With HSE03, we obtain for a neutral Al vacancy (V_Al) in tetragonal KNaAl2Si2 in P4mm (periodic cell with 48 atoms) (remark: doubtful) a total spin magnetic moment of the cell of 1 μ_B.

Calculations on trigonal Li2SrSe2 in P-3m1 with SG4 yield a Debye temperature from elastic wave velocities of 308.9 K.

Calculations on the (001) surface of Pd3AuZn in C2/c (6.8 Å film) with r²SCAN yield a vacuum work function of 5.12 eV.

With r²SCAN, we obtain for neutral interstitial I (I_i) in rhombohedral Sc7NiI12 in R-3 (periodic cell with 40 atoms) a total spin magnetic moment of the cell of 1 μ_B and a largest local spin magnetic moment μ_spin of 0.447 μ_B.

Calculations on a neutral Ag-on-Al antisite (Ag_Al) (site 1 of 3) in orthorhombic AgCu4Al3 in Pmma (32 atoms per supercell, pure elements as reference) with HSE06 (remark: doubtful: it includes the strain energy of another functional's geometry) yield an E_f of 0.60 eV.

With PBEsol, we obtain for trigonal CoNi2Ga6 in P-3m1 a ΔE_f of -0.29 eV atom⁻¹.

With HSE06, we obtain for rhombohedral KIrS2 in R-3m a calculated band gap of 2.33 eV.

Calculations on a neutral C vacancy (V_C) in orthorhombic KAgCO3 (potassium silver carbonate) in Pcca (periodic cell with 24 atoms) with PBEsol yield a total spin magnetic moment of the cell of 2.001 μ_B.

Calculations on the (100) face of tetragonal Y2ZrP3 in I4/mmm (7.7 Å thick film) with HSEsol+SOC (remark: doubtful: it includes the strain energy of another functional's geometry) yield a surface energy of 1.63 J m⁻².

With PET-MAD-S 1.6 (machine-learned potential), we obtain for KNa2YCl6 in R3 a volume per atom of 28.2 Å3/atom.

With rev-vdW-DF2, we obtain for monoclinic InGa3S4 in Cm a ΔE_f of -0.68 eV atom⁻¹.

With PBEsol, we obtain for the (100) face of tetragonal Y3Fe2B2N3 in I4/mmm (3.4 Å thick film) a surface energy of 2.23 J m⁻².